| crystal | system | functional | remark | result |
|---|---|---|---|---|
| the aqueous cleavage of the Si-N bond of Si(NH2)2(OH)-N(SiH3)2 (a cluster model of silicon nitride) by acid hydrolysis with H3O⁺ | 3 further explicit waters, etchant at 1 mol/L, associative path | LC-ωPBE-D3(BJ)/SMD//B3LYP-D4 | this method missed its lab check | free energy of the pre-reaction complex with respect to the isolated reactants at 25 °C -12.1 kJ/mol; activation free energy from the separated reactants to the first transition state (Si–O bond formation) at 25 °C 6.5 kJ/mol; Gibbs energy change from the separated reactants to the first intermediate (adduct) at 25 °C -15.2 kJ/mol; free energy of the second transition state (3 hydrogen transfers) with respect to the isolated reactants at 25 °C 9.9 kJ/mol; relative free energy at 25 °C of the adduct formed as the second intermediate, with the sum of the isolated reactants set to zero -65.1 kJ/mol; relative Gibbs energy of the third transition state (Si-O bond formation, 25 °C, separated reactants = 0) -30.9 kJ/mol |
| NH<sub>3</sub>-aided aqueous reaction of water with the SiO<sub>2</sub> model cluster SiF<sub>3</sub>-OSiH<sub>3</sub> that breaks the Si–O bond | 3 additional explicit water molecules, 1 M etchant, associative mechanism | ωB97M-V/SMD//B3LYP-D4 | this method missed its lab check | free energy of the pre-reaction complex with respect to the isolated reactants at 25 °C 28.9 kJ/mol; Gibbs energy change from the separated reactants to the first intermediate (adduct) at 25 °C 10.6 kJ/mol; relative free energy at 25 °C of the adduct formed as the second intermediate, with the sum of the isolated reactants set to zero -38.4 kJ/mol; relative Gibbs energy of the third transition state (Si-O bond formation, 25 °C, separated reactants = 0) -9.4 kJ/mol; ΔG(INT3, adduct) vs. separated reactants at 25 °C -14.1 kJ/mol; ΔG(TS4) vs. separated reactants (3 H transfers, 25 °C) 21.3 kJ/mol |
| cleavage of the In–As bond by H<sub>3</sub>PO<sub>4</sub> in water for the InCl<sub>2</sub>(H<sub>2</sub>O)-AsH<sub>2</sub> cluster model of InAs | 3 additional explicit H₂O, etchant at 1 mol L⁻¹, path starting with binding of the new group at the metal center | PBE0-D3(BJ)/SMD//B3LYP-D4 | this method missed its lab check; includes the metal's uptake of water; the metal may hold too few waters | free energy of the pre-reaction complex with respect to the isolated reactants at 25 °C 7.3 kJ/mol; activation free energy from the separated reactants to the first transition state (In–O bond formation) at 25 °C 24.8 kJ/mol; ΔG of the first intermediate (bond unbroken, new non-aqua ligand on the metal) vs. separated reactants at 25 °C -10.9 kJ/mol; relative free energy of the second transition structure (H transfer) at 25 °C, with the sum of the isolated reactants set to zero 46.8 kJ/mol; relative Gibbs energy ΔG of INT2 (bond uncleaved, incoming non-water group bound to the metal, 25 °C, separated reactants as zero) 15.9 kJ/mol; G<sub>rel</sub> of the 3rd TS (In-As bond-breaking step, T = 25 °C, zero at isolated reactants) 37.8 kJ/mol |
| Si-O bond-breaking step in wet etching of low-k SiCOH (modeled by the Si(CH<sub>3</sub>)(OH)<sub>2</sub>-OSi(OH)<sub>3</sub> cluster) by H<sub>3</sub>PO<sub>4</sub> in water | 3 additional explicit water molecules, 1 M etchant, associative mechanism | ωB97M-V/SMD//B3LYP-D4 | this method missed its lab check | free energy of the pre-reaction complex with respect to the isolated reactants at 25 °C 21.6 kJ/mol; Gibbs energy of the addition intermediate at 25 °C measured from the isolated reactants 75.8 kJ/mol; Gibbs free energy ΔG at 25 °C of the second transition state, in which the Si–O bond breaks and H is transferred, referenced to infinitely separated reactants 85.0 kJ/mol; Gibbs free energy change from the separated reactants to the product complex at 25 °C 17.8 kJ/mol |
| Si–N bond cleavage in Si(OH)<sub>3</sub>-N(SiH<sub>3</sub>)<sub>2</sub> (silicon nitride cluster model) via acid hydrolysis with aqueous H<sub>3</sub>O⁺ | 3 additional explicit water molecules, 1 M etchant, associative mechanism | PBE0-D3(BJ)/SMD//B3LYP-D4 | this method missed its lab check | free energy of the pre-reaction complex with respect to the isolated reactants at 25 °C 23.0 kJ/mol; activation free energy from the separated reactants to the first transition state (Si–O bond formation) at 25 °C 74.0 kJ/mol; Gibbs energy of the addition intermediate at 25 °C measured from the isolated reactants 58.6 kJ/mol; Gibbs free energy ΔG at 25 °C of the second transition state, in which the Si–N bond breaks and H is transferred, referenced to infinitely separated reactants 61.6 kJ/mol; Gibbs free energy change from the separated reactants to the product complex at 25 °C 1.7 kJ/mol |
| aqueous cleavage of the Si-N bond of Si(NH2)3-NHSiH3 (a cluster model of silicon nitride) by water (helped by acetic acid) | 3 additional explicit water molecules, 1 M etchant, associative mechanism | PBE0-D3(BJ)/SMD//B3LYP-D4 | this method missed its lab check | free energy of the pre-reaction complex with respect to the isolated reactants at 25 °C -8.2 kJ/mol; activation free energy from the separated reactants to the first transition state (Si–O bond formation) at 25 °C 21.5 kJ/mol; Gibbs energy change from the separated reactants to the first intermediate (adduct) at 25 °C -5.1 kJ/mol; relative free energy at 25 °C of the adduct formed as the second intermediate, with the sum of the isolated reactants set to zero -8.1 kJ/mol; relative Gibbs energy of the third transition state (hydrogen transfer, 25 °C, separated reactants = 0) 3.0 kJ/mol; ΔG(INT3, adduct) vs. separated reactants at 25 °C -31.1 kJ/mol |
| aqueous Si–N hydrolysis of the Si(NH<sub>2</sub>)<sub>2</sub>F-NHSiH<sub>3</sub> cluster model of SiN_x with water as the attacking species | no further explicit waters, etchant at 1 mol/L, associative path | LC-ωPBE-D3(BJ)/SMD//B3LYP-D4 | this method missed its lab check | free energy of the pre-reaction complex with respect to the isolated reactants at 25 °C 9.8 kJ/mol; activation free energy ΔG‡ from the isolated reactants to TS1 at 25 °C (H transfer with formation of the Si-O bond) 86.1 kJ/mol; Gibbs energy change from the separated reactants to the first intermediate (adduct) at 25 °C -30.8 kJ/mol; relative free energy of the second transition structure (H transfer) at 25 °C, with the sum of the isolated reactants set to zero 83.1 kJ/mol; relative free energy at 25 °C of the adduct formed as the second intermediate, with the sum of the isolated reactants set to zero 35.9 kJ/mol; G<sub>rel</sub> of the 3rd TS (Si-N bond-breaking step, T = 25 °C, zero at isolated reactants) 43.4 kJ/mol |
| aqueous-phase Si–N bond scission by HF + H<sub>3</sub>O⁺ in the SiCN model cluster Si(OH)<sub>3</sub>-N(CH<sub>3</sub>)<sub>2</sub> | with 3 extra water molecules treated explicitly, 1 mol L⁻¹ preassembled etchant, via an associative pathway | r2SCAN-D4/SMD//B3LYP-D4 | this method missed its lab check | free energy of the pre-reaction complex with respect to the isolated reactants at 25 °C -44.9 kJ/mol; activation free energy ΔG‡ from the isolated reactants to TS1 at 25 °C (H transfer with formation of the Si-F bond) -23.1 kJ/mol; Gibbs energy of the addition intermediate at 25 °C measured from the isolated reactants -70.9 kJ/mol; Gibbs free energy ΔG at 25 °C of the second transition state, in which the Si–N bond breaks and H is transferred, referenced to infinitely separated reactants -40.0 kJ/mol; Gibbs free energy change from the separated reactants to the product complex at 25 °C -130.4 kJ/mol |
| Si–N bond cleavage in Si(OH)<sub>3</sub>-NHSiH<sub>3</sub> (silicon nitride cluster model) via acid hydrolysis with aqueous H<sub>3</sub>O⁺ | 3 additional explicit water molecules, 1 M etchant, associative mechanism | ωB97M-V/SMD//B3LYP-D4 | this method missed its lab check | free energy of the pre-reaction complex with respect to the isolated reactants at 25 °C 26.3 kJ/mol; activation free energy from the separated reactants to the first transition state (Si–O bond formation) at 25 °C 36.0 kJ/mol; Gibbs energy change from the separated reactants to the first intermediate (adduct) at 25 °C 21.7 kJ/mol; relative free energy at 25 °C of the adduct formed as the second intermediate, with the sum of the isolated reactants set to zero 37.2 kJ/mol; G<sub>rel</sub> of the 3rd TS (Si-N bond-breaking step, T = 25 °C, zero at isolated reactants) 42.5 kJ/mol; Gibbs free energy change from the separated reactants to the product complex at 25 °C -28.2 kJ/mol |
| the aqueous cleavage of the Si-O bond of Si(OH)3-OB(OH)2 (a cluster model of borosilicate glass) by OH⁻ | 3 further explicit waters, etchant at 1 mol/L, associative path | ωB97M-V/SMD//B3LYP-D4 | this method missed its lab check | free energy of the pre-reaction complex with respect to the isolated reactants at 25 °C -26.6 kJ/mol; activation free energy ΔG‡ from the isolated reactants to TS1 at 25 °C (H transfer with formation of the Si-O bond) 29.9 kJ/mol; Gibbs energy of the addition intermediate at 25 °C measured from the isolated reactants -1.7 kJ/mol; G(TS2) − G(separated reactants) for the Si–O bond-breaking step at 25 °C 14.9 kJ/mol; Gibbs free energy change from the separated reactants to the product complex at 25 °C -28.0 kJ/mol |
| Si–Si cleavage through H<sub>3</sub>PO<sub>4</sub>-assisted water attack on Si(SiH<sub>3</sub>)<sub>2</sub>(OH)-SiH<sub>3</sub> (a molecular model of silicon) in aqueous solution | reactants plus 3 explicit H2O, etchant conc. 1 M, direct non-adduct route | ωB97M-V/SMD//B3LYP-D4 | this method missed its lab check; a structure keeps a stray imaginary mode | free energy of the pre-reaction complex with respect to the isolated reactants at 25 °C 14.6 kJ/mol |
| the aqueous cleavage of the Si-O bond of SiF3-OSi(OH)3 (a cluster model of SiO2) by water | 3 further explicit waters, in pure water, associative path | DLPNO-CCSD(T)/CBS//B3LYP-D4 plus ωB97M-V/SMD solvation | this method missed its lab check | free energy of the pre-reaction complex with respect to the isolated reactants at 25 °C 12.5 kJ/mol; activation free energy from the separated reactants to the first transition state (Si–O bond formation) at 25 °C 27.6 kJ/mol; Gibbs energy change from the separated reactants to the first intermediate (adduct) at 25 °C 16.1 kJ/mol; relative free energy at 25 °C of the adduct formed as the second intermediate, with the sum of the isolated reactants set to zero 21.6 kJ/mol; relative Gibbs energy of the third transition state (hydrogen transfer, 25 °C, separated reactants = 0) 42.0 kJ/mol; ΔG(INT3, adduct) vs. separated reactants at 25 °C 36.5 kJ/mol |
| Ge-H hydrolysis of GeH(GeH<sub>3</sub>)(OH)-H by H2O (Ge cluster model, aqueous) | in neat water with 3 additional explicit waters, direct route without adduct formation | r2SCAN-D4/SMD//B3LYP-D4 | this method missed its lab check | free energy of the pre-reaction complex with respect to the isolated reactants at 25 °C 11.7 kJ/mol; ΔG‡ vs. separated reactants (Ge–O formation, Ge–H cleavage, 3 H transfers, 25 °C) 137.0 kJ/mol; Gibbs free energy change from the separated reactants to the product complex at 25 °C -7.4 kJ/mol |
| oxidative attack of Br<sub>2</sub> on the In–N bond of the InCl<sub>2</sub>(H<sub>2</sub>O)–NH<sub>2</sub> cluster model of InN in water | 3 further explicit waters, etchant at 1 mol/L | PBE0-D3(BJ)/SMD//B3LYP-D4 | this method missed its lab check; includes the metal's uptake of water; the metal may hold too few waters | free energy of the pre-reaction complex with respect to the isolated reactants at 25 °C 14.4 kJ/mol; Gibbs free energy change from the separated reactants to the product complex at 25 °C -33.9 kJ/mol |
| aqueous cleavage of the Si-N bond of Si(SiH3)(NH2)2-NHSiH3 (a cluster model of silicon-rich nitride) by HF with H3O⁺ | with 3 extra water molecules treated explicitly, 1 mol L⁻¹ preassembled etchant, via an associative pathway | ωB97M-V/C-PCM//B3LYP-D4 | this method missed its lab check | free energy of the pre-reaction complex with respect to the isolated reactants at 25 °C -26.7 kJ/mol; Gibbs energy change from the separated reactants to the first intermediate (adduct) at 25 °C -108.0 kJ/mol; free energy of the second transition state (formation of the Si–O bond) relative to the isolated reactants at 25 °C -76.8 kJ/mol; relative free energy at 25 °C of the adduct formed as the second intermediate, with the sum of the isolated reactants set to zero -76.9 kJ/mol; ΔG(INT3, adduct) vs. separated reactants at 25 °C -64.3 kJ/mol; ΔG(TS4) vs. separated reactants (2 H transfers, 25 °C) -62.8 kJ/mol |
| ring opening of SiF<sub>2</sub>O(SiH<sub>2</sub>O)<sub>2</sub>, a cluster model of strained SiO<sub>2</sub>, by HF<sub>2</sub>⁻ in aqueous solution at the Si–O bond of SiF<sub>2</sub>-O | 3 additional explicit water molecules, 1 M etchant, associative mechanism | ωB97M-V/SMD//B3LYP-D4 | this method missed its lab check | free energy of the pre-reaction complex with respect to the isolated reactants at 25 °C 16.3 kJ/mol; activation free energy from the separated reactants to the first transition state (Si–F bond formation) at 25 °C 18.1 kJ/mol; Gibbs energy change from the separated reactants to the first intermediate (adduct) at 25 °C 4.2 kJ/mol; Gibbs free energy of TS2 (Si–O bond formation with H transfer) relative to the separated reactants at 25 °C 15.6 kJ/mol; relative free energy at 25 °C of the adduct formed as the second intermediate, with the sum of the isolated reactants set to zero -1.6 kJ/mol; TS3 Gibbs energy vs. free reactants (2 H transfers, 25 °C) 11.6 kJ/mol |
| wet-etch step in which aqueous NH<sub>2</sub>O⁻ breaks the Si-H bond of the silicon model cluster SiH(SiH<sub>3</sub>)<sub>2</sub>-H | 3 additional explicit water molecules, 1 M etchant, associative mechanism | ωB97M-V/SMD//B3LYP-D4 | this method missed its lab check | free energy of the pre-reaction complex with respect to the isolated reactants at 25 °C 20.9 kJ/mol; activation free energy from the separated reactants to the first transition state (Si–O bond formation) at 25 °C 22.7 kJ/mol; Gibbs energy of the addition intermediate at 25 °C measured from the isolated reactants 8.0 kJ/mol; Gibbs free energy of TS2 (Si–H bond cleavage with H transfer) relative to the separated reactants at 25 °C 71.0 kJ/mol; Gibbs free energy change from the separated reactants to the product complex at 25 °C -48.3 kJ/mol |
| cleavage of the Si–N bond of the silicon nitride cluster model Si(NH<sub>2</sub>)<sub>2</sub>(OH)-N(SiH<sub>3</sub>)<sub>2</sub> by HF in aqueous solution | 3 additional explicit water molecules, 1 M etchant, associative mechanism | r2SCAN-D4/SMD//B3LYP-D4 | this method missed its lab check | free energy of the pre-reaction complex with respect to the isolated reactants at 25 °C -9.5 kJ/mol; activation free energy from the separated reactants to the first transition state (Si–F bond formation) at 25 °C 9.7 kJ/mol; Gibbs energy change from the separated reactants to the first intermediate (adduct) at 25 °C -32.7 kJ/mol; relative free energy of the second transition structure (H transfer) at 25 °C, with the sum of the isolated reactants set to zero -8.7 kJ/mol; relative free energy at 25 °C of the adduct formed as the second intermediate, with the sum of the isolated reactants set to zero -7.0 kJ/mol; third transition-state free energy at 25 °C for silicon–oxygen bond formation with hydrogen transfer, referenced to infinitely separated reactants 6.6 kJ/mol |
| rupture of the Si–N linkage of the Si(OH)<sub>2</sub>-NH moiety in a ring-shaped silicon nitride model cluster, Si(OH)<sub>2</sub>NH(SiH<sub>2</sub>NH), by H<sub>3</sub>PO<sub>4</sub> in water | 3 additional explicit water molecules, 1 M etchant, associative mechanism | ωB97M-V/C-PCM//B3LYP-D4 | this method missed its lab check | free energy of the pre-reaction complex with respect to the isolated reactants at 25 °C 3.5 kJ/mol; Gibbs energy of the addition intermediate at 25 °C measured from the isolated reactants -48.7 kJ/mol; G(TS2) − G(separated reactants) for the Si–N bond-breaking step at 25 °C -51.8 kJ/mol; Gibbs free energy change from the separated reactants to the product complex at 25 °C -119.6 kJ/mol |
| reaction Ge(GeH<sub>3</sub>)<sub>2</sub>F-GeH<sub>3</sub> + OH⁻ (Ge-Ge cleavage, aqueous, Ge cluster model) | 3 further explicit waters, etchant at 1 mol/L | ωB97M-V/SMD//B3LYP-D4 | this method missed its lab check | free energy of the pre-reaction complex with respect to the isolated reactants at 25 °C 24.6 kJ/mol; Gibbs free energy change from the separated reactants to the product complex at 25 °C 11.4 kJ/mol |
| OH⁻-induced Si–Si cleavage of SiH<sub>2</sub>(OH)-Si(OH)<sub>3</sub> in water (cluster model for Si) | 3 additional explicit water molecules, 1 M etchant, associative mechanism | LC-ωPBE-D3(BJ)/SMD//B3LYP-D4 | this method missed its lab check | free energy of the pre-reaction complex with respect to the isolated reactants at 25 °C -10.7 kJ/mol; G(TS1) − ΣG(isolated reactants) at 25 °C (Si–O bond formation and 2 H transfers) 19.5 kJ/mol; Gibbs energy change from the separated reactants to the first intermediate (adduct) at 25 °C 11.3 kJ/mol; ΔG<sub>TS2</sub> (Si-Si breaking, T = 25 °C, relative to the free reactants) 54.4 kJ/mol; relative free energy of the bond-cleaved second intermediate bearing a new group on its center (25 °C, sum of isolated reactants set to zero) 28.0 kJ/mol; relative Gibbs energy of the third transition state (hydrogen transfer, 25 °C, separated reactants = 0) 27.7 kJ/mol |
| the aqueous cleavage of the Ga-As bond of Ga(OH)2(H2O)-AsH2 (a cluster model of GaAs) by water | 2 further explicit waters, in pure water, hydrolysis | PBE0-D3(BJ)/SMD//B3LYP-D4 | this method missed its lab check; includes the metal's uptake of water; the metal may hold too few waters | free energy of the pre-reaction complex with respect to the isolated reactants at 25 °C -9.1 kJ/mol; Gibbs free energy change from the isolated reactants to the first transition state, which involves hydrogen transfer, at 25 °C 60.2 kJ/mol; relative Gibbs free energy of the intermediate at 25 °C (bond not yet cleaved, nothing new on the metal centre apart from water, separated reactants = 0) 27.3 kJ/mol; Gibbs free energy change from the separated reactants to the product complex at 25 °C 11.4 kJ/mol |
| wet-etch step in which HF in water breaks the Ge-H bond of Ge(OH)<sub>3</sub>-H | 3 additional explicit water molecules, 1 M etchant, associative mechanism | LC-ωPBE-D3(BJ)/SMD//B3LYP-D4 | this method missed its lab check | free energy of the pre-reaction complex with respect to the isolated reactants at 25 °C 25.5 kJ/mol; G(TS1) − ΣG(isolated reactants) at 25 °C (Ge–F bond formation and 2 H transfers) 48.3 kJ/mol; Gibbs energy of the addition intermediate at 25 °C measured from the isolated reactants 46.5 kJ/mol; Gibbs free energy of TS2 (Ge–H bond cleavage with H transfer) relative to the separated reactants at 25 °C 127.2 kJ/mol; Gibbs free energy change from the separated reactants to the product complex at 25 °C 0.3 kJ/mol |
| aqueous-phase Si–O bond scission by HF + H<sub>3</sub>O⁺ in the SiO<sub>2</sub> model cluster Si(OSiH<sub>3</sub>)(OH)F-OSiH<sub>3</sub> | with 3 extra water molecules treated explicitly, 1 mol L⁻¹ preassembled etchant, via an associative pathway | ωB97M-V/C-PCM//B3LYP-D4 | this method missed its lab check | free energy of the pre-reaction complex with respect to the isolated reactants at 25 °C 38.7 kJ/mol; activation free energy ΔG‡ from the isolated reactants to TS1 at 25 °C (H transfer with formation of the Si-F bond) 69.6 kJ/mol; Gibbs energy change from the separated reactants to the first intermediate (adduct) at 25 °C 50.9 kJ/mol; relative free energy of the second transition structure (H transfer) at 25 °C, with the sum of the isolated reactants set to zero 47.3 kJ/mol; relative free energy at 25 °C of the adduct formed as the second intermediate, with the sum of the isolated reactants set to zero 33.9 kJ/mol; G<sub>rel</sub> of the 3rd TS (Si-O bond-breaking step, T = 25 °C, zero at isolated reactants) 42.2 kJ/mol |
| OH⁻-induced Si–Si cleavage of Si(OH)<sub>3</sub>-SiH<sub>3</sub> in water (cluster model for Si) | 2 additional explicit water molecules, 1 M etchant, associative mechanism | r2SCAN-D4/SMD//B3LYP-D4 | this method missed its lab check | free energy of the pre-reaction complex with respect to the isolated reactants at 25 °C -30.5 kJ/mol; activation free energy ΔG‡ from the isolated reactants to TS1 at 25 °C (H transfer with formation of the Si-O bond) 18.1 kJ/mol; Gibbs energy change from the separated reactants to the first intermediate (adduct) at 25 °C 3.7 kJ/mol; ΔG<sub>TS2</sub> (Si-Si breaking, T = 25 °C, relative to the free reactants) 6.8 kJ/mol; relative free energy of the bond-cleaved second intermediate bearing a new group on its center (25 °C, sum of isolated reactants set to zero) -33.3 kJ/mol; relative Gibbs energy of the third transition state (hydrogen transfer, 25 °C, separated reactants = 0) -37.5 kJ/mol |
| F⁻-induced scission of the Ga–O bond of Ga(OH)<sub>2</sub>(H<sub>2</sub>O)-OSi(OH)<sub>3</sub> (a model cluster for Ga silicate) in water | 3 additional explicit H₂O, etchant at 1 mol L⁻¹, path starting with binding of the new group at the metal center | PBE0-D3(BJ)/SMD//B3LYP-D4 | this method missed its lab check; includes the metal's uptake of water; the metal may hold too few waters; forms with a further bridge, which can be much lower, were left out | free energy of the pre-reaction complex with respect to the isolated reactants at 25 °C -15.9 kJ/mol; activation free energy from the separated reactants to the first transition state (Ga–F bond formation) at 25 °C 9.2 kJ/mol; ΔG of the first intermediate (bond unbroken, new non-aqua ligand on the metal) vs. separated reactants at 25 °C -35.0 kJ/mol; free energy of the second transition state (2 hydrogen transfers) with respect to the isolated reactants at 25 °C 19.4 kJ/mol; relative Gibbs energy ΔG of INT2 (bond uncleaved, incoming non-water group bound to the metal, 25 °C, separated reactants as zero) -3.7 kJ/mol; G<sub>rel</sub> of the 3rd TS (Ga-O bond-breaking step, T = 25 °C, zero at isolated reactants) -4.8 kJ/mol |
| solution-phase Si–Br scission by HF (halogen-etched silicon model cluster SiH<sub>2</sub>(SiH<sub>3</sub>)–Br, water as solvent) | 3 additional explicit water molecules, 1 M etchant, associative mechanism | ωB97M-V/C-PCM//B3LYP-D4 | this method missed its lab check | free energy of the pre-reaction complex with respect to the isolated reactants at 25 °C 29.2 kJ/mol; Gibbs energy of the addition intermediate at 25 °C measured from the isolated reactants 6.1 kJ/mol; Gibbs free energy change from the separated reactants to the product complex at 25 °C -13.5 kJ/mol |
| the aqueous cleavage of the Si-H bond of SiH(SiH3)2-H (a cluster model of silicon) by HF | 3 further explicit waters, etchant at 1 mol/L, associative path | ωB97M-V/SMD//B3LYP-D4 | this method missed its lab check | free energy of the pre-reaction complex with respect to the isolated reactants at 25 °C 29.4 kJ/mol; G(TS1) − ΣG(isolated reactants) at 25 °C (Si–F bond formation and 2 H transfers) 85.8 kJ/mol; Gibbs energy of the addition intermediate at 25 °C measured from the isolated reactants 85.6 kJ/mol; Gibbs free energy change from the separated reactants to the product complex at 25 °C -31.8 kJ/mol |
| the aqueous oxidation of the Ga-As bond of Ga(OH)2(H2O)-AsH2 (a cluster model of GaAs) by Br2 | 3 further explicit waters, etchant at 1 mol/L, multistep oxidation | ωB97M-V/SMD//B3LYP-D4 | this method missed its lab check; includes the metal's uptake of water; the metal may hold too few waters | free energy of the pre-reaction complex with respect to the isolated reactants at 25 °C 11.3 kJ/mol; Gibbs energy of the first intermediate relative to the separated reactants (with the bond whole and no new group other than water on the metal after the oxidant has split, 25 °C) -129.5 kJ/mol; Gibbs energy of the second intermediate relative to the separated reactants (with the bond whole and no new group other than water on the metal after the oxidant has split, 25 °C) -152.9 kJ/mol; Gibbs energy of the third transition state relative to the separated reactants (Ga-Br forms, Ga-As breaks and As-Br breaks, 25 °C) -143.9 kJ/mol; Gibbs free energy change from the separated reactants to the product complex at 25 °C -229.6 kJ/mol |
| wet-etch step in which aqueous HF<sub>2</sub>⁻ breaks the Si-O bond of the SiO<sub>2</sub> cluster model Si(OH)<sub>3</sub>-OSi(OH)F<sub>2</sub> | 3 additional explicit water molecules, 1 M etchant, associative mechanism | ωB97M-V/SMD//B3LYP-D4 | this method missed its lab check | free energy of the pre-reaction complex with respect to the isolated reactants at 25 °C 0.6 kJ/mol; activation free energy from the separated reactants to the first transition state (Si–F bond formation) at 25 °C 21.2 kJ/mol; Gibbs energy of the addition intermediate at 25 °C measured from the isolated reactants 6.8 kJ/mol; Gibbs free energy ΔG at 25 °C of the second transition state, in which the Si–O bond breaks and H is transferred, referenced to infinitely separated reactants 29.5 kJ/mol; Gibbs free energy change from the separated reactants to the product complex at 25 °C -14.5 kJ/mol |
| Si-O bond-breaking step in wet etching of low-k SiCOH (modeled by the Si(CH<sub>3</sub>)<sub>3</sub>-OSiH<sub>3</sub> cluster) by NH<sub>3</sub> in water | 3 additional explicit water molecules, 1 M etchant, associative mechanism | ωB97M-V/SMD//B3LYP-D4 | this method missed its lab check | free energy of the pre-reaction complex with respect to the isolated reactants at 25 °C 33.0 kJ/mol; Gibbs energy of the addition intermediate at 25 °C measured from the isolated reactants 73.0 kJ/mol; G(TS2) − G(separated reactants) for the Si–O bond-breaking step at 25 °C 112.0 kJ/mol; Gibbs free energy change from the separated reactants to the product complex at 25 °C 84.5 kJ/mol |
| rupture of the silicon–silicon bond in a SiH<sub>2</sub>(SiH<sub>3</sub>)-SiH<sub>3</sub> cluster representing silicon by HF together with H<sub>3</sub>O⁺ in aqueous medium | direct reaction with 1 M pre-associated etchant without forming an adduct, 3 extra explicit solvent waters | r2SCAN-D4/SMD//B3LYP-D4 | this method missed its lab check | free energy of the pre-reaction complex with respect to the isolated reactants at 25 °C 33.7 kJ/mol; Gibbs free energy of the transition state (Si–F formation, Si–Si cleavage and 3 H transfers) relative to the separated reactants at 25 °C 138.8 kJ/mol; Gibbs free energy change from the separated reactants to the product complex at 25 °C -29.4 kJ/mol |